First-principles data

Crystal	System	Functional	Remark	Result
neopentane adsorbed on bare Cu(111)	coverage 1.14 per nm², intact	r²SCAN+rVV10	this method missed its lab check	adsorbate binding energy E_b (more negative = stronger binding) -0.44 eV
N2H4 adsorbed on Ru(0001) precovered with 11.8 O per nm²	1.02 nm² cell	r²SCAN+rVV10//rev-vdW-DF2	the same calculation in rev-vdW-DF2 missed its lab check on clean surfaces	adsorption energy ΔE_ads (exothermic negative) -1.66 eV; ΔΔE_ads vs. clean surface (positive = weaker binding) 0.26 eV
AsH3 on the hydroxylated (001) facet of anatase-phase TiO2 carrying 4.7 terminal OH groups per nm²	undissociated, 0.78 molecules/nm²	RPBE-D3//r²SCAN+rVV10	not checked against measurements; the real surface's reconstruction is left out	adsorbate binding energy E_b (more negative = stronger binding) -0.35 eV
HF adsorbed on bare RuAl(110)	coverage 1.00 per nm², intact	rev-vdW-DF2	the same calculation in r2SCAN+rVV10 missed its lab check; at best metastable, as a reacted form is lower in r2SCAN+rVV10	adsorbate binding energy E_b (more negative = stronger binding) -0.26 eV
TiN(111) with a full layer of O in place of the next N layer, with adsorbed NH3	undissociated, 1.08 molecules/nm²	vdW-DF2	not checked against measurements; the slab relaxes otherwise than in r2SCAN+rVV10; an idealized termination	adsorbate binding energy E_b (more negative = stronger binding) -1.09 eV
EtI adsorbed on Si(100)-(2×1), with one Cl on each dimer atom	undissociated, 0.85 molecules/nm²	rev-vdW-DF2//r²SCAN+rVV10	not checked against measurements	adsorbate binding energy E_b (more negative = stronger binding) -0.26 eV
SF4 on fluorinated monoclinic HfO2(-111) with 18.3 F/nm²	undissociated, 0.76 molecules/nm²	rev-vdW-DF2//r²SCAN+rVV10	not checked against measurements; partly dissociated, with a bond stretched by over 18%; the surface is metastable, as it has a lower form; at best metastable, as a reacted form is lower in r2SCAN+rVV10; a bond of the surface opens	adsorbate binding energy E_b (more negative = stronger binding) -0.73 eV
adsorption structure of HfCl4 on bare, non-hydroxylated α-MoO3(010)	undissociated, 0.77 molecules/nm²	ωB97M-V//r²SCAN+rVV10	not checked against measurements	adsorbate binding energy E_b (more negative = stronger binding) -0.61 eV
B2H6 adsorbed on amorphous Al2O3 with 7.2 F per nm²	coverage 0.90 per nm², intact	r²SCAN+rVV10	not checked against measurements; one small patch, and a learned potential made the glass; the surface is metastable, as it has a lower form	adsorbate binding energy E_b (more negative = stronger binding) -0.57 eV
Rh(EtCp)(CO)2 adsorbed on Rh(111)	-	RPBE//rev-vdW-DF2	the same calculation in rev-vdW-DF2 missed its lab check	adsorption energy ΔE_ads (exothermic negative) -1.35 eV; E_f (vs. Rh(s), CH4(g), H2O(g), H2(g)) 10.72 eV
HCOOH adsorbed on 4H-SiC(0001), with one OH on each top Si atom	coverage 1.02 per nm², intact	HSE06-D3//r²SCAN+rVV10	not checked against measurements; an idealized termination	adsorbate binding energy E_b (more negative = stronger binding) -0.59 eV
WF6 on H-terminated diamond(100)-(2×1), one H per dimer atom	undissociated, 0.99 molecules/nm²	HSE06-D3//r²SCAN+rVV10	not checked against measurements; the gap nearly closes, so it's sensitive to the cell and method	adsorbate binding energy E_b (more negative = stronger binding) -0.28 eV
H2 adsorbed on Sc/Si-terminated ScSi(010) (axes c < a < b)	-	RPBE//rev-vdW-DF2	the same calculation in rev-vdW-DF2 missed its lab check	adsorption energy ΔE_ads (exothermic negative) -0.05 eV
HCHO adsorbed on Al/Co-terminated CoAl(110)	-	rev-vdW-DF2	this method missed its lab check	adsorption energy ΔE_ads (exothermic negative) -1.74 eV; reaction energy to form it from the gases CH4, H2O and H2 0.60 eV
N2O on hydroxylated bixbyite Y2O3(111) with 3.1 bridging OH per nm²	undissociated, 0.52 molecules/nm²	RPBE-D3//r²SCAN+rVV10	not checked against measurements	adsorbate binding energy E_b (more negative = stronger binding) -0.18 eV
SiMe3(OMe) adsorbed on Si0.5Ge0.5(100)-(2×1), with one H on each dimer atom	undissociated, 0.82 molecules/nm²	r²SCAN+rVV10	not checked against measurements; one random arrangement of the alloy	adsorbate binding energy E_b (more negative = stronger binding) -0.38 eV
NEt3 adsorbed on β-Si3N4(0001) with 6.0 NH2 and 6.0 NH per nm²	undissociated, 0.67 molecules/nm²	ωB97M-V//r²SCAN+rVV10	not checked against measurements	adsorbate binding energy E_b (more negative = stronger binding) -0.62 eV
acetylacetone (enol) adsorbed on bare wurtzite ZnO(10-10)	coverage 0.75 per nm², intact	RPBE-D3//r²SCAN+rVV10	at best metastable, as a reacted form is lower in r2SCAN+rVV10	adsorbate binding energy E_b (more negative = stronger binding) -1.30 eV
atomic O adsorbed on bare MgO(100)	coverage 0.71 per nm²	HSE06-D3//r²SCAN+rVV10	not checked against measurements	adsorbate binding energy E_b (more negative = stronger binding) -2.02 eV; adsorption energy referenced to half a gas-phase O2 molecule 0.69 eV
SiH2(NEt2)2 adsorbed on α-cristobalite SiO2(101) with 4.9 Si-CH3 per nm²	undissociated, 0.61 molecules/nm²	rev-vdW-DF2//r²SCAN+rVV10	not checked against measurements	adsorbate binding energy E_b (more negative = stronger binding) -0.51 eV
N2 adsorbed on hydroxylated hexagonal La2O3(0001) with 10.0 OH per nm²	undissociated, 0.83 molecules/nm²	RPBE-D3//r²SCAN+rVV10	not checked against measurements; one of several forms of this termination; the surface is metastable, as it has a lower form	adsorbate binding energy E_b (more negative = stronger binding) -0.15 eV
MoO2Cl2 on θ = 0.25 ML O (fcc hollows, 2×2) on Ir(111)	undissociated, 0.98 molecules/nm²	r²SCAN+rVV10	not checked against measurements; a bond of the surface opens	adsorbate binding energy E_b (more negative = stronger binding) -2.71 eV
HF adsorbed on GaN(0001), with H on three in four of the top Ga atoms	undissociated, 0.95 molecules/nm²	r²SCAN+rVV10	not checked against measurements; the slab has an unscreened polarization field	adsorbate binding energy E_b (more negative = stronger binding) -0.88 eV
N2H4 adsorbed on the N-terminated (10-11) surface of ε-TaN	-	RPBE//rev-vdW-DF2	the same calculation in rev-vdW-DF2 missed its lab check	adsorption energy ΔE_ads (exothermic negative) -1.17 eV; formation energy relative to NH3(g) and H2(g) 0.84 eV